First-principles data

[DFT (PBEsol)] V5W2Cr (I4/mmm), under an applied pressure of 3 GPa: average DOS within approximately ±0.2 eV of the Fermi level = 1.081 states/eV per atom